First-principles data

r²SCANh predicts that Fe at the Al position in AgAlTe₂ (silver aluminum ditelluride) [I4̄2d, No. 122] (substituted fraction x = 1/8) (remark: doubtful) has a theoretical largest eigenvalue gap in the neighborhood of the Fermi level of 1.105 eV. Measurements on undoped AgAlTe2 (chalcopyrite, I-42d) find a band gap of 2.27 eV (300 K).
DFT (r2SCAN) gives a neutral Ra-on-Cd antisite in RaCdSbF [P4/nmm, No. 129] (relative to the pure elements, supercell of 32 atoms) (remark: doubtful) an E_form of 0.94 eV.
HSEsol+SOC predicts that the (11-20) surface of VNiGa [P63/mmc] (4.1 Å film) has a WF of 4.95 eV.
DD-r²SCANH predicts that Al substituting for Zn (site 1 of 2) in MgZnSe2 [Cm] (under +0.8% of biaxial strain in the (10-10) plane ({211} on the underlying cubic axes), 1 in 8) (remark: doubtful) has a net spin magnetic moment per cell of 0.000 Bohr magnetons and a maximum local spin moment of 0.000 Bohr magnetons.
DFT (r2SCAN) gives Cu at the Co position in Hf-Co-Pt compound Hf₅Co₂Pt [Fmmm, No. 69] (substituted fraction x = 1/8) an average DOS within approximately ±0.4 eV of the Fermi level of 0.951 states/eV per atom.
DFT (r2SCAN) gives the cesium manganese telluride CsMnTe₂ [P1̄, No. 2] a maximum local spin moment of 4.050 Bohr magnetons.
DFT (PBEsol) predicts that a neutral Ni vacancy in IrRhNiAl3 [P3m1] (36-atom cell) has an average DOS within approximately ±0.4 eV of the Fermi level of 0.438 states/eV per atom.
MACE-MPA-0 (machine-learned potential) predicts that the V-Pt-Pd compound V₂Pt₃Pd [Cmmm, No. 65] has a volume of 14.7 Å3/atom.
DFT (r2SCAN) gives a (110) film of WIr (about 8 Å thick, with Rh for the outermost Ir) an average DOS within approximately ±0.2 eV of the Fermi level of 0.787 states/eV per atom.
HSEsol predicts that the (100) facet of calcium manganese fluoride CaMnF₆ [C2/m, No. 12] (7.8 Å thick film) has a theoretical electronic band gap of 5.16 eV.
r²SCAN+D3(BJ) predicts that Sn₂SSe₃ [R3̄m, No. 166] has a volume of 25.9 Å3/atom.
DFT (PBEsol) predicts that Co2Ge [Pnma] has a ΔHf of -0.22 eV per atom.